DFT results

Task: estimate the r²SCAN+rVV10 result for orthorhombic F6 N1 O2 Ta1 (space group Cmmm).
Answer: distance to the next valence band 0.00 eV